First-principles data

compound  space group  functional  remark  alloy formation energy referenced to the R-3m phases of antimony and germanium [meV atom⁻¹]
Ge7Sb  R3m  LDA (VWN)  doubtful: it includes the strain energy of another functional's geometry  45.68
Ge5Sb3  Pm-3m  PET-OMat-S (machine-learned potential)  doubtful: the cell and its end members may not have kept one structure  19.30
GeSb3  R-3m  LDA (VWN)  doubtful: it includes the strain energy of another functional's geometry  29.43